Q: What does r2SCAN give for monoclinic AlInGaBAs4 (space group Pm)?
A: The formation enthalpy is -0.24 eV atom⁻¹.

Q: What does SevenNet-0 (machine-learned potential) give for rhombohedral Pb3SnS4 (space group R-3m) (under biaxial strain of +2.4% in the (0001) plane)?
A: The lowest ω_opt(Γ) (< 0 if imaginary) is -76.73 cm⁻¹.

Q: What does mBEEF give for orthorhombic ordered Ga0.75Al0.25Sb (space group Amm2)?
A: The cell volume per atom is 29.1 Å^3/atom.

Q: What does r2SCAN give for monoclinic Ga2FeAsS3 (space group Cm) (remark: not the ground state)?
A: The magnetic moment is 0.71 μ_B/atom.